Calculated properties

## Mn2Ga5 in P4/mbm, +1.2% biaxial strain in the (110) plane
PBEsol+DMFT results
largest lasting moment of a d shell in the paramagnet: 2.061 μB
largest instantaneous moment of a d shell: 2.685 μB

## Cs2TeCl4Br2 in I4/mmm, tetragonal
r2SCAN meta-GGA results
volume: 34.5 Å³ per atom

## MoCl3 in Pm-3m
DFT (PBEsol) results
density of states within about 0.2 eV of the Fermi level: 1.094 states/eV per atom
mean Fermi velocity: 4.172 10⁵ m/s

## Cu2Pt9Ti in I4/mmm, tetragonal, ordered I4/mmm structure with 56% unlike-atom pairs
MACE-MPA-0 (machine-learned potential) results
energy relative to the P4/mmm order: -2.285 meV/atom

## C16H6Cl2N4 in P2_1/c, monoclinic, at 4 gigapascals
HSE06+D3(BJ) results
theoretical band gap: 1.90 eV

## LaZnSb in P63/mmc
mBEEF results
density of states within about 0.4 eV of the Fermi level: 0.509 states/eV per atom

## AlGa4BAs6 in P3m1, trigonal
GFN1-xTB (tight binding) results
lowest optical phonon at the zone centre (negative if imaginary): 31.60 cm⁻¹

## In2CuAsSe2 in I-4m2, tetragonal
MACE-MPA-0 (machine-learned potential) results
volume: 26.9 Å³ per atom

## PtN2O2 in R-3m, -2.4% uniaxial strain along [1-100]
r2SCAN+D3(BJ) results
remark: doubtful: two programs disagree under rev-vdW-DF2
lattice constant c: 23.78 Å

## MoVW2S8 in Imm2, orthorhombic
rev-vdW-DF2 results
density of states within about 0.4 eV of the Fermi level: 0.304 states/eV per atom

## HgLiNaTe2 in I-4m2, tetragonal
DFT (PBEsol) results
density: 5.723 g/cm³
mean distance to the nearest neighbour: 3.003 Å
lattice constant a: 4.393 Å
lattice constant c: 14.61 Å
mean distance from the Na site to its 8 nearest neighbours: 3.607 Å

## Ga2Al4P3As3 in Cm
MACE-MPA-0 (machine-learned potential) results
remark: without LO-TO splitting
top optical phonon: 412 cm⁻¹